r²SCAN predicts that a Zn atom (bonded to 4 O; to 5 O without the defect; 2.31 Å from the defect) at an O vacancy holding one H (charge +1; as H on metal; the missing O was bonded to 1 In and 3 Zn; nearest metals Zn at 1.9 Å, Zn at 1.9 Å, Zn at 2.3 Å, In at 2.4 Å and Ga at 3.6 Å) in amorphous InGaZnO4 (cooled at 270 K/ps) (remark: not checked against measurements; a learned potential made the glass; without the cell's charged background, about 0.2 eV higher per unit of positive charge; with the core hole its sign may differ) has an initial-state zinc 1s core-electron binding energy minus its mean value in the film without defects of 0.41 eV and an initial-state Zn 1s core-level shift (CLS) from the same atom's binding energy in the pristine structure of 0.78 eV.